Calculated properties

NaCl-type CdSe, biaxially strained by -1.2% in the (110) plane by r²SCAN => volumetric mass density 7.012 g/cm³, average nearest-neighbor distance 2.809 angstrom, d$_{min}$(Cd–first shell) 2.809 angstrom, longest Cd–neighbour distance in the first coordination sphere 2.841 angstrom, out-of-plane strain normal to (110) 1.055 %; vs observed: unstrained CdSe (cadmoselite, wurtzite type, P63mc): density = 5.66 g/cm³ (X-ray density)